First-principles data

| formula | symmetry | theory | remark | result |
|---|---|---|---|---|
| SnSe5 | C2/m | r²SCAN with spin–orbit coupling | - | valence-band spin splitting 0.00 meV; valence-band spin-splitting strength αv 0.00 eV Å; CB spin splitting 0.00 meV; coefficient α of the linear-in-k spin splitting in the conduction band 0.00 eV Å |
| Y4Ag3Au | P4/mmm | r²SCAN | - | shortest Y–Au distance 3.10 Å; shortest Y–Ag distance 3.13 Å |
| Na4Dy3ScTe8 | R-3m | HSE | 4f levels left out | theoretical VBM–CBM gap 1.6 eV |
| Sc2ZrInB | P4/mmm | r²SCAN | - | electric field gradient Vzz at B -0.23 ×10²¹ V/m²; (Vxx − Vyy)/Vzz at the B site 0.00; magnitude of e²qQ/h at the B site 0.222 MHz; highest NQR transition frequency for B 0.111 MHz |